Y2Rh3Si5 (Ibam): theory against experiment

Band gap. Measurements give 0 eV (a metal, no gap). Calculations give 0.00 eV with r2SCAN meta-GGA.